1. F4MoNa (P2/c): DFT-r2SCAN calculated min. direct gap 2.91 eV
2. Ba3Cd2Cu2Sb4 (P-3m1): DFT-HSE06 calculated min. direct gap 0.77 eV
3. AgBa2InTe4 (I-42m): DFT-HSE06 calculated min. direct gap 1.90 eV
4. Be4O7Y2 (P-4): DFT-HSE06 calculated min. direct gap 3.26 eV